- amorphous In-Ga-Zn oxide (In:Ga:Zn = 5:1:3), O atom (bonded to 3 In and 1 Zn at 1.95 to 2.31 Å), defect-free, quenched sample 2: DFT (r2SCAN) (remark: such values missed their lab check; a learned potential made the glass) quadrupole coupling C_Q of ¹⁷O 1.76 MHz, field-gradient asymmetry η 0.33
- amorphous InGaZnO₄ surface at a coverage of 6.9 OH per nm², surface Ga atom (bonded to 4 O, and to S of the adsorbate; 2.4 Å below the adsorbate-free surface's top heavy atom) beside intact adsorbed EtSH, coverage 0.86 per nm²: r²SCAN+rVV10 (remark: one small patch, and a learned potential made the glass; the surface is metastable, as it has a lower form) shortest bond length Ga-O 1.84 Å, longest bond length Ga-O 1.94 Å, bond length Ga-S (to the adsorbate) 2.65 Å